Calculated properties

formula	case	method	remark	lg(r_net / s⁻¹) per site, competing pathways excluded, T = 150 °C	lg(r_net / s⁻¹) per site, competing pathways excluded, T = 250 °C	lg(r_net / s⁻¹) per site, competing pathways excluded, T = 350 °C
bare TiN(100) surface	reaction [C5H9O2]* + Ru(EtCp)2 → EtCp* + [C5H9O2]Ru(EtCp)* (Ru(EtCp)2 = bis(ethylcyclopentadienyl)ruthenium) at a full inhibitor layer of pivalic acid (bound by tBuCOOH → C5H9O2* + ½ H2; 3.9 per nm²), 1.78 nm² periodic slab, gas held at 10 Pa	transition-state theory on optB88-vdW//r2SCAN+rVV10	not checked against measurements; from a constrained structure, not a true saddle; its electronic state is in doubt; the final products' energy is unknown; the reference layer relaxed to a lower form; with estimated vibrations	-114.6	-92.9	-78.1